DFT results

With DFT (r2SCAN), we obtain for Sc4NTe3 [Cmmm] a nearest neighbours (Sc–N) of 2.19 Å and a nearest neighbours (Sc–Te) of 2.85 Å.
With DFT (r2SCAN), we obtain for MoRh6Sn [P4/mmm] a nearest neighbours (Mo–Rh) of 2.67 Å, a nearest neighbours (Rh–Rh) of 2.67 Å and a nearest neighbours (Rh–Sn) of 2.74 Å.
Calculations on tetragonal CaNi9Sn2 [P4/mbm] with DFT (r2SCAN) yield a nearest neighbours (Ni–Ni) of 2.33 Å, a nearest neighbours (Ni–Sn) of 2.59 Å and a nearest neighbours (Ca–Ni) of 3.03 Å.
With r²SCAN+rVV10, we obtain for monoclinic Cl4Cs2InTl [P2/m] a nearest neighbours (In–Cl) of 3.21 Å, a nearest neighbours (Tl–Cl) of 3.22 Å and a nearest neighbours (Cs–Cl) of 3.42 Å.
Calculations on rhombohedral AgAu4CuZn2 [R-3m] with DFT (r2SCAN) yield a nearest neighbours (Cu–Au) of 2.60 Å, a nearest neighbours (Au–Zn) of 2.66 Å and a nearest neighbours (Ag–Au) of 2.79 Å.
Calculations on trigonal Cl6CsMgSm [P312] with r²SCAN+rVV10 yield a nearest neighbours (Mg–Cl) of 2.51 Å, a nearest neighbours (Sm–Cl) of 2.70 Å and a nearest neighbours (Cs–Cl) of 3.43 Å.
Calculations on LiTl [Cmce] with DFT (r2SCAN) yield a nearest neighbours (Li–Tl) of 2.80 Å.
With r²SCAN+U, we obtain for monoclinic NpO6Ra2Sr [P21/c] a nearest neighbours (Np–O) of 2.07 Å, a nearest neighbours (Sr–O) of 2.46 Å and a nearest neighbours (Ra–O) of 2.79 Å.